| Crystal | Symmetry | System | Theory | Remark | Result |
|---|---|---|---|---|---|
| NbHf3C4 | #65 | Si atom occupying a C lattice site (Si(C)) (next to 4 Hf and 2 Nb), 1 in 16 | r2SCAN | - | average DOS within approximately ±0.4 eV of the Fermi level 0.226 states/eV per atom |
| In7P2Sb5 | #1 | S atom occupying a Sb lattice site (S(Sb)) (site 5 of 5), 1 in 10 | PBEsol | - | calculated gap between the highest occupied and lowest unoccupied levels 0.000 eV |
| WMo2Se4Te2 | - | S substituting for Se (site 2 of 4) in a sheet, 1 in 12 | optB86b-vdW | doubtful | electron affinity 4.26 eV |
| Zn2AgSc4Mg | #166 | - | PBEsol | - | elastic stiffness constant C33 151.2 GPa; elastic stiffness constant C44 31.51 GPa; Poisson's ratio from the Hill-averaged bulk and shear moduli 0.289; v_L (polycrystal) 5.105 km s⁻¹; transverse sound velocity v_t of the polycrystalline aggregate 2.782 km s⁻¹; θ_D from the mean sound velocity 344.3 K |
| gray As | - | freestanding sheet, 1 layer | rVV10 | - | electron effective mass m* 0.23 m₀ |
| AuPd7 | #225 | Zn atom occupying a Pd lattice site (Zn(Pd)) (next to 2 Au and 10 Pd), 1 in 28 | PBEsol | - | average DOS within approximately ±0.4 eV of the Fermi level 1.433 states/eV per atom |
| Al2NiRhLa (100) surface | #129 | 4.3 Å film | r2SCAN | - | work function φ 2.58 eV |
| Zn2AuRu | #123 | neutral Au monovacancy (V(Au)), 32-atom cell | r2SCAN | - | average DOS within approximately ±0.4 eV of the Fermi level 0.417 states/eV per atom |
| PdTl2 | I4/mcm | (101) surface, 10.9 Å film | SG4 | doubtful | average DOS within approximately ±0.2 eV of the Fermi level 0.511 states/eV per atom |
| NbV3O10 | P1 | - | r2SCAN | doubtful: the cell and its end members may not have kept one structure | formation energy referenced to the C2/m phases of Nb2O5 and V2O5 20.86 meV/atom |
| GdFeO3-type TiLaO3 | - | - | PBEsol+DMFT | - | maximum dynamically screened moment of a d shell in the paramagnetic state 0.428 μ_B; largest equal-time local magnetic moment of any d shell 1.349 μ_B |
| InSbSTe2 | #6 | freestanding sheet, 2 layers | HSE06+D3 | doubtful | electron affinity 5.25 eV |
| NiTe | R3m | sheet, 1 layer | rVV10 | - | average DOS within approximately ±0.2 eV of the Fermi level 0.960 states/eV per atom |
| Ca2Rh3AgO8 | R3m | neutral Ca vacancy (6-fold site), 56-atom cell | PBEsol | doubtful: the moment doesn't fit the electron count, so bands are partly filled on this k-mesh | total magnetic moment per cell 1.071 μ_B; maximum atom-resolved spin moment 0.059 μ_B |
| Fe3V2Si | #194 | Ti atom occupying a vanadium lattice site (Ti(V)), 1 in 12 | PBEsol | - | average DOS within approximately ±0.4 eV of the Fermi level 1.148 states/eV per atom; spin polarization around the Fermi energy 0.57 %; total magnetic moment per cell 26.61 μ_B; maximum atom-resolved spin moment 1.428 μ_B |
| Au4Sr2Ge3As | #115 | - | r2SCAN | - | cell parameter a 4.517 Å; unit-cell parameter c 10.65 Å |
| Sc2SiGeO7 | #74 | - | OFR2 | - | photon energy at which the absorption coefficient reaches 10 μm⁻¹ 4.735 eV; reflectivity at 589 nm 14.05 %; index of refraction at 589 nm 2.199; Im(ñ) at 589 nm 0.000; index of refraction at 193 nm 2.409; Im(ñ) at 193 nm 1.123 |
| MoTiS2Se2 | #156 | neutral Mo monovacancy (V(Mo)), 24-atom cell, from the pure elements | HSE06+D3(BJ) | doubtful: it includes the strain energy of another functional's geometry | formation energy E_f 6.13 eV |
| Fe2Cu2Sr3As4 | #164 | neutral Cu monovacancy (V(Cu)), 33-atom cell, from the pure elements | MACE-MPA-0 (machine-learned potential) | - | formation energy E_f 0.58 eV |
| ordered Hf0.5Zr0.5Cu3 | #148 | - | HSE06 | - | calculated band-gap energy 0.00 eV |
| CdSiP2 | I-42d | Ge substituting for Cd, 1 in 10 | optB88-vdW | doubtful: it includes the strain energy of another functional's geometry | substitution energy 1.50 eV |
| Ni5PdFe2Mn2 | #47 | - | SevenNet-l3i5 (machine-learned potential) | doubtful: the cell and its end members may not have kept one structure | formation energy referenced to the Pmmm phases of Fe4PdNi5 and Mn4PdNi5 11.13 meV/atom |
| Al3Co | #136 | - | PET-OMat-S (machine-learned potential) | - | minimum optical phonon frequency ω_min at the Γ point (imaginary modes negative) 79.58 cm^-1 |
| ordered CsRhSe0.5S1.5 | #8 | - | r2SCAN+SOC | doubtful | electron effective mass m* 0.41 m₀ |
| Au4PtCr3 | #65 | - | PBEsol | not the ground state; doubtful: it relaxed to a cell whose proportions differ from the given one's by over 8% | formation energy referenced to the Cmmm phases of Cr3Pt5 and Cr3Au5 65.97 meV/atom; Poisson's ratio from the Hill-averaged bulk and shear moduli 0.379; v_L (polycrystal) 3.697 km s⁻¹; transverse sound velocity v_t of the polycrystalline aggregate 1.634 km s⁻¹; θ_D from the mean sound velocity 218.2 K |
| BaSrNCl | R3m | (11-20) surface, 15.7 Å film | r2SCAN | - | surface energy 0.62 J/m2 |
| Ga2Au4Mg2Sr3 | #164 | neutral Au monovacancy (V(Au)) (4-fold site), 33-atom cell | r2SCAN | - | mean radial shift ⟨Δr⟩ of the defect's first neighbours (negative if inward) 0.041 Å; greatest distance moved by any host atom 0.073 Å |
| MgZrPtAg | F-43m | (110) surface, 7.0 Å film | LDA | doubtful: it includes the strain energy of another functional's geometry | surface energy 1.63 J/m2 |
| TiSSe | - | freestanding sheet | r2SCAN | - | calculated band-gap energy 0.00 eV |
| HfPb5BaO8 | #71 | - | SevenNet-0 (machine-learned potential) | - | volume 19.1 Å3/atom |
| GaIn3Sc2N6 | #12 | neutral N monovacancy (V(N)) (next to 4 In and 2 Sc), 36-atom cell | PBEsol | - | calculated maximum gap around the Fermi energy 0.312 eV; calculated gap between the highest occupied and lowest unoccupied levels 0.000 eV |
| MoW2 (001) surface | #139 | 9.4 Å film | LDA | - | work function φ 4.48 eV |